{"formula": "InAl7N8 (indium aluminum nitride)", "sg": "Cm", "case": "point defect Mg_{Al}, lattice site 2a (0.09 0 0.67), host decomposition products as atomic reservoirs", "xc": "r2SCAN with HSE06 band edges", "remark": "further charges may be stable", "ΔE_f(q = 0) with the Fermi energy at the VBM [eV]": 1.61, "ΔE_f(q = -1) with the Fermi energy at the VBM [eV]": 2.49}
{"formula": "zinc-blende MgSe", "sg": "F-43m", "case": "(100) surface, ending in half a plane of Mg over Se, from the bulk band edges", "xc": "HSE06", "IP [eV]": 6.19}